Simulation summary

formula	symmetry	theory	remark	highest-frequency Γ mode without LO–TO splitting [cm-1]
In8Se7S	#8	MACE-MPA-0+D3(BJ) (machine-learned potential)	without LO-TO splitting	264